Simulation summary

With optB88-vdW, we obtain for trigonal LN (under biaxial strain of +1% in the (0001) plane, other dimensions fixed) a calculated bandgap energy of 3.59 eV. Measurements on unstrained LiNbO3 (R3c) find a band gap of 4.19 eV (ultraviolet reflectivity).
With HSE, we obtain for Hg2CdSe3 (space group Cmc21) a calculated bandgap energy of 0.45 eV.
Calculations on VSe2 (vanadium(IV) selenide) (space group R-3m) (in the TaSe2 lattice) with rVV10+SOC yield a calculated bandgap energy of 0.00 eV.
Calculations on Ru2Ni3Ag (space group P4/mmm) with MS1 yield a calculated bandgap energy of 0.00 eV.
Calculations on Si7C (space group I-42m) (pressurized to 7.5 GPa) with HSE yield a calculated bandgap energy of 0.90 eV.
With r²SCAN, we obtain for Ga2Rb2SiGe (space group Amm2) a calculated bandgap energy of 0.26 eV.
Calculations on ordered In0.8Ga0.2Sb (space group Imm2) (-1.2% biaxial strain parallel to (001)) with PBEsol+D3(BJ) yield a calculated bandgap energy of 0.00 eV. Experimentally, unstrained In0.8Ga0.2Sb (alloy, F-43m) has a band gap of 0.23 eV (polycrystal, 300 K, electrical and optical).
Calculations on Au3Ni (space group P63/mmc) with HSEsol yield a calculated bandgap energy of 0.00 eV.
With GGA-PBEsol, we obtain for ZrAl (space group P4/nmm) (in the MgZr lattice) a calculated bandgap energy of 0.00 eV. Measurements on unstrained ZrAl (Cmcm) find a band gap of 0 eV (metallic, no gap).
Calculations on ZnO (zinc(II) oxide) (space group Pm-3n) with DFT-LDA yield a calculated bandgap energy of 0.99 eV. Experimentally, ZnO (hexagonal, P63mc) has a band gap of 3.3 eV.
Calculations on CaClAt (space group P4/nmm) with HSEsol yield a calculated bandgap energy of 3.76 eV.
Calculations on GaScY2N (space group P4/mmm) with r²SCAN yield a calculated bandgap energy of 0.00 eV.
With HSE, we obtain for Hf2Ti2O (space group P-3m1) (on the lattice of Hf2Zr2O) a calculated bandgap energy of 0.00 eV.
With HSE, we obtain for β-tungsten silicide (+2% biaxial strain parallel to (10-10)) a calculated bandgap energy of 0.33 eV. Measurements on WSi2 (hexagonal, P6222) find a band gap of 0.4 eV (film, thermal gap from intrinsic region above 800 K, metastable phase, sheet resistivity vs temperature).
Calculations on 4H-zinc(II) sulfide (uniaxial strain ε = +1% along [11-20]) with GGA-PBEsol yield a calculated bandgap energy of 2.08 eV. In experiments on unstrained ZnS (4H, P63mc), the band gap is 3.85 eV.
Calculations on Bi2GaInS2 (space group Cm) (shear strain of +1.12% between the [001] and [010] directions) with HSE06+D3(BJ) yield a calculated bandgap energy of 0.76 eV.
With HISS, we obtain for MgHgCd2SSe3 (space group Pm) a calculated bandgap energy of 1.90 eV.
With r2SCAN+SOC, we obtain for Zn2AuPt3 (space group P4/mmm) a calculated bandgap energy of 0.00 eV.
With optB88-vdW, we obtain for CrC (space group Fm-3m) (-0.8% biaxial strain in the (110) plane) a calculated bandgap energy of 0.00 eV.
With HSE, we obtain for SnZn4Te5 (space group R-3m) a calculated bandgap energy of 0.00 eV.
Calculations on InSeS (space group P21/c) with DFT-LDA yield a calculated bandgap energy of 1.11 eV.
Calculations on AlGaInN3 (space group P3m1) (-1% biaxial strain parallel to (11-20)) with SCAN+rVV10 yield a calculated bandgap energy of 1.16 eV.
Calculations on Ba3SiS5 (space group I4/mcm) with mBEEF yield a calculated bandgap energy of 3.07 eV.
Calculations on GaZr4Hf (space group P4/mmm) with HISS+SOC yield a calculated bandgap energy of 0.00 eV.
With HSE, we obtain for FeCe2KO6 (space group R-3) (remark: doubtful: the run may have ended in a false, metastable or unconverged electronic or spin state) a calculated bandgap energy of 3.05 eV.
Calculations on ZnHg4S3Se2 (space group R3m) with HSEsol yield a calculated bandgap energy of 0.25 eV.
With HSE, we obtain for HfSi6C2Ge5 (space group R3m) a calculated bandgap energy of 0.00 eV.
With HSE, we obtain for PtZr2HfS8 (space group C2/m) a calculated bandgap energy of 1.30 eV.
Calculations on HgCd2SSe2 (space group P1) with HSE yield a calculated bandgap energy of 1.08 eV.
Calculations on CdLiCsTeSe (space group C2221) with DD-r2SCANH yield a calculated bandgap energy of 3.22 eV.
Calculations on BeCu2SiS4 (space group I-42m) (+3% biaxial strain in the (100) plane) with AM05 yield a calculated bandgap energy of 1.46 eV.
With DD-r2SCANH, we obtain for ordered Cs1.5Li1.5As (space group R-3m) a calculated bandgap energy of 2.28 eV.